DFT results

Sc<sub>2</sub>Ni<sub>2</sub>Zn in Immm / r2SCAN / density of states within about 0.2 eV of the Fermi level 0.599 states/eV per atom
NiAgCu4 in P-3m1, (11-20) surface, 7.8 Å film / r2SCAN / density of states within about 0.2 eV of the Fermi level 0.444 states/eV per atom / spin polarisation near the Fermi level -18.03 %
GdP, (001) film, about 8 Å thick, with Y for the outermost Gd / WC / density of states within about 0.2 eV of the Fermi level 0.086 states/eV per atom / spin polarisation near the Fermi level 25.29 % / largest spin moment on one atom 6.951 μB
Y<sub>3</sub>Te<sub>2</sub>Se in I4/mmm / GAM / density of states within about 0.2 eV of the Fermi level 0.497 states/eV per atom